Computed values

* Ca1 P3 Pd10 (space group #225): r²SCAN N_3d(E_F) of Ca in states/(eV·Ca atom) 0.086, N_4d(E_F) of Pd in states/(eV·Pd atom) 0.16, N_3p(E_F) of P in states/(eV·P atom) 0.21
* Au2 Cu1 Hf1 (space group #59): r²SCAN N_5d(E_F) of Hf in states/(eV·Hf atom) 0.87, N_3d(E_F) of Cu in states/(eV·Cu atom) 0.075, N_5d(E_F) of Au in states/(eV·Au atom) 0.089
* Pd1 Pt1 Sb4 (space group #14): r²SCAN N_4d(E_F) of Pd in states/(eV·Pd atom) 0.079, N_5d(E_F) of Pt in states/(eV·Pt atom) 0.079, N_5s(E_F) of Sb in states/(eV·Sb atom) 0.023, N_5p(E_F) of Sb in states/(eV·Sb atom) 0.21
* ZrNi2P2 (space group P-3m1): r²SCAN N_4d(E_F) of Zr in states/(eV·Zr atom) 0.57, N_3d(E_F) of Ni in states/(eV·Ni atom) 0.65, N_3p(E_F) of P in states/(eV·P atom) 0.35
* As1 Ca4 P2 (space group #122): r²SCAN N_3d(E_F) of Ca in states/(eV·Ca atom) 0.28, N_4s(E_F) of As in states/(eV·As atom) 0.006, N_4p(E_F) of As in states/(eV·As atom) 1.55, N_3p(E_F) of P in states/(eV·P atom) 1.28
* Pd1 Rh4 Sb3 Sr2 (space group #115): r²SCAN N_4d(E_F) of Sr in states/(eV·Sr atom) 0.44, N_4d(E_F) of Rh in states/(eV·Rh atom) 0.93, N_4d(E_F) of Pd in states/(eV·Pd atom) 1.05, N_5s(E_F) of Sb in states/(eV·Sb atom) 0.038, N_5p(E_F) of Sb in states/(eV·Sb atom) 0.53
* Al1 Ga1 Pd1 (space group #216): r²SCAN N_4d(E_F) of Pd in states/(eV·Pd atom) 0.16, N_4s(E_F) of Ga in states/(eV·Ga atom) 0.062, N_4p(E_F) of Ga in states/(eV·Ga atom) 0.40, N_3p(E_F) of Al in states/(eV·Al atom) 0.33
* Al1 P1 Pd5 (space group #123): r²SCAN N_4d(E_F) of Pd in states/(eV·Pd atom) 0.093, N_3p(E_F) of Al in states/(eV·Al atom) 0.13, N_3p(E_F) of P in states/(eV·P atom) 0.18
* Ga2 Mg1 Ni2 Y1 (space group #164): r²SCAN N_4d(E_F) of Y in states/(eV·Y atom) 0.78, N_3d(E_F) of Ni in states/(eV·Ni atom) 0.67, N_4s(E_F) of Ga in states/(eV·Ga atom) 0.033, N_4p(E_F) of Ga in states/(eV·Ga atom) 0.64
* As1 Ca2 Pd6 (space group #12): r²SCAN N_3d(E_F) of Ca in states/(eV·Ca atom) 0.19, N_4d(E_F) of Pd in states/(eV·Pd atom) 0.28, N_4s(E_F) of As in states/(eV·As atom) 0.076, N_4p(E_F) of As in states/(eV·As atom) 0.65
* Au4 Ga1 Sn5 (space group #71): r²SCAN N_5d(E_F) of Au in states/(eV·Au atom) 0.085, N_4s(E_F) of Ga in states/(eV·Ga atom) 0.091, N_4p(E_F) of Ga in states/(eV·Ga atom) 0.43, N_5s(E_F) of Sn in states/(eV·Sn atom) 0.079, N_5p(E_F) of Sn in states/(eV·Sn atom) 0.44
* LaYGaSn (space group Amm2): r²SCAN N_5p(E_F) of Sn in states/(eV·Sn atom) 0.12
* Hf1 Nb2 Pd9 (space group #139): r²SCAN N_5d(E_F) of Hf in states/(eV·Hf atom) 0.47, N_4d(E_F) of Nb in states/(eV·Nb atom) 0.83, N_4d(E_F) of Pd in states/(eV·Pd atom) 0.14
* LaAu2InSn (space group P4/nmm): r²SCAN N_5d(E_F) of La in states/(eV·La atom) 0.65, N_4f(E_F) of La in states/(eV·La atom) 0.11, N_5d(E_F) of Au in states/(eV·Au atom) 0.075, N_5s(E_F) of In in states/(eV·In atom) 0.037, N_5p(E_F) of In in states/(eV·In atom) 0.30, N_5s(E_F) of Sn in states/(eV·Sn atom) 0.025
* Fe8 Hf1 Mg3 (space group #160): r²SCAN N_5d(E_F) of Hf in states/(eV·Hf atom) 0.68, N_3d(E_F) of Fe in states/(eV·Fe atom) 0.75
* Cr1 O1 Se2 Y1 (space group #12): r²SCAN N_4d(E_F) of Y in states/(eV·Y atom) 0.009, N_3d(E_F) of Cr in states/(eV·Cr atom) 0.12, N_2p(E_F) of O in states/(eV·O atom) 0.001, N_4p(E_F) of Se in states/(eV·Se atom) 0.020
* Ca4 Mg1 Pd5 (space group #123): r²SCAN N_3d(E_F) of Ca in states/(eV·Ca atom) 0.27, N_4d(E_F) of Pd in states/(eV·Pd atom) 0.15
* Co1 La2 Sn4 (space group #38): r²SCAN N_5d(E_F) of La in states/(eV·La atom) 0.46, N_4f(E_F) of La in states/(eV·La atom) 0.066, N_3d(E_F) of Co in states/(eV·Co atom) 0.76, N_5s(E_F) of Sn in states/(eV·Sn atom) 0.026, N_5p(E_F) of Sn in states/(eV·Sn atom) 0.20
* Hf6 Mo1 Pt1 (space group #139): r²SCAN N_5d(E_F) of Hf in states/(eV·Hf atom) 0.96, N_4d(E_F) of Mo in states/(eV·Mo atom) 0.89, N_5d(E_F) of Pt in states/(eV·Pt atom) 0.35
* Au1 Pd4 Y5 (space group #123): r²SCAN N_4d(E_F) of Y in states/(eV·Y atom) 0.67, N_4d(E_F) of Pd in states/(eV·Pd atom) 0.18, N_5d(E_F) of Au in states/(eV·Au atom) 0.094
* Sr8SbAs5 (space group I-4): r2SCAN+rVV10 N_4d(E_F) of Sr in states/(eV·Sr atom) 0.31, N_5s(E_F) of Sb in states/(eV·Sb atom) 0.007, N_5p(E_F) of Sb in states/(eV·Sb atom) 2.18, N_4s(E_F) of As in states/(eV·As atom) 0.007, N_4p(E_F) of As in states/(eV·As atom) 1.33
* Al1 Sb1 Y4 (space group #216): r²SCAN N_4d(E_F) of Y in states/(eV·Y atom) 0.56, N_3p(E_F) of Al in states/(eV·Al atom) 0.26, N_5s(E_F) of Sb in states/(eV·Sb atom) 0.005, N_5p(E_F) of Sb in states/(eV·Sb atom) 0.054
* Pu3 S8 Tl4 Zr1 (space group #166): r2SCAN+rVV10 N_6s(E_F) of Tl in states/(eV·Tl atom) 0.004, N_6p(E_F) of Tl in states/(eV·Tl atom) 0.059, N_6d(E_F) of Pu in states/(eV·Pu atom) 0.25, N_5f(E_F) of Pu in states/(eV·Pu atom) 1.81, N_4d(E_F) of Zr in states/(eV·Zr atom) 0.56, N_3p(E_F) of S in states/(eV·S atom) 0.042
* Co1 Cr1 P1 (space group #62): r²SCAN N_3d(E_F) of Cr in states/(eV·Cr atom) 0.65, N_3d(E_F) of Co in states/(eV·Co atom) 0.61, N_3p(E_F) of P in states/(eV·P atom) 0.14
* Au1 Fe4 Zr5 (space group #123): r²SCAN N_4d(E_F) of Zr in states/(eV·Zr atom) 0.51, N_3d(E_F) of Fe in states/(eV·Fe atom) 0.85, N_5d(E_F) of Au in states/(eV·Au atom) 0.10
* HfIr2Si2 (space group I4/mmm): r²SCAN N_5d(E_F) of Hf in states/(eV·Hf atom) 0.60, N_5d(E_F) of Ir in states/(eV·Ir atom) 0.24, N_3p(E_F) of Si in states/(eV·Si atom) 0.11
* Au1 Ca1 Ga1 Y1 (space group #99): r²SCAN N_3d(E_F) of Ca in states/(eV·Ca atom) 0.31, N_4d(E_F) of Y in states/(eV·Y atom) 0.61, N_5d(E_F) of Au in states/(eV·Au atom) 0.070, N_4s(E_F) of Ga in states/(eV·Ga atom) 0.043, N_4p(E_F) of Ga in states/(eV·Ga atom) 0.53
* Ni1 Pt1 Sc1 Zn1 (space group #119): r²SCAN N_3d(E_F) of Sc in states/(eV·Sc atom) 0.51, N_3d(E_F) of Ni in states/(eV·Ni atom) 0.23, N_5d(E_F) of Pt in states/(eV·Pt atom) 0.096, N_3d(E_F) of Zn in states/(eV·Zn atom) 0.009
* Ge3 Sc2 Zn6 (space group #189): r²SCAN N_3d(E_F) of Sc in states/(eV·Sc atom) 0.49, N_3d(E_F) of Zn in states/(eV·Zn atom) 0.005, N_4s(E_F) of Ge in states/(eV·Ge atom) 0.014, N_4p(E_F) of Ge in states/(eV·Ge atom) 0.10
* As4 Mg1 Rh3 Sr2 (space group #115): r²SCAN N_4d(E_F) of Sr in states/(eV·Sr atom) 0.27, N_4d(E_F) of Rh in states/(eV·Rh atom) 0.74, N_4s(E_F) of As in states/(eV·As atom) 0.056, N_4p(E_F) of As in states/(eV·As atom) 0.36
* N1 Np1 Os1 P1 (space group #129): r²SCAN N_6d(E_F) of Np in states/(eV·Np atom) 0.13, N_5f(E_F) of Np in states/(eV·Np atom) 1.21, N_5d(E_F) of Os in states/(eV·Os atom) 0.51, N_3p(E_F) of P in states/(eV·P atom) 0.15, N_2p(E_F) of N in states/(eV·N atom) 0.079
* Co1 Pt6 V2 (space group #69): r²SCAN N_3d(E_F) of V in states/(eV·V atom) 1.09, N_3d(E_F) of Co in states/(eV·Co atom) 0.82, N_5d(E_F) of Pt in states/(eV·Pt atom) 0.37